First-principles data

NiV2O6 (space group C2/m), (001) surface by HSE06, with the vacuum from r2SCAN+rVV10 → depth of the HSE06 conduction band edge below the vacuum level at the most stable surface 4.18 eV
VO(AsO4) (space group P4/n), (001) surface by HSE06, with the vacuum from r2SCAN+rVV10 → depth of the HSE06 conduction band edge below the vacuum level at the most stable surface 6.24 eV
AgMoO2(AsO4) (space group Pna21), (010) surface by HSE06, with the vacuum from r2SCAN+rVV10 → depth of the HSE06 conduction band edge below the vacuum level at the most stable surface 5.33 eV
GaTi2VO8 (space group Pc), (010)-oriented surface by HSE06, with the vacuum from r2SCAN+rVV10 → depth of the HSE06 conduction band edge below the vacuum level at the most stable surface 6.29 eV
TlBi5B10O24 (space group P21), (100)-oriented surface by HSE06, with the vacuum from r2SCAN+rVV10 → depth of the HSE06 conduction band edge below the vacuum level at the most stable surface 5.45 eV
HgAs2O6 (space group P-31m), (10-12) surface by HSE06, with the vacuum from r2SCAN+rVV10 → depth of the HSE06 conduction band edge below the vacuum level at the most stable surface 5.83 eV
Ta2VO3(AsO4)3 (space group P2/c), (010)-oriented surface by HSE06, with the vacuum from r2SCAN+rVV10 → depth of the HSE06 conduction band edge below the vacuum level at the most stable surface 6.92 eV
GaAlAs2O8 (space group P-31m), (10-11) surface by HSE06, with the vacuum from r2SCAN+rVV10 → depth of the HSE06 conduction band edge below the vacuum level at the most stable surface 5.61 eV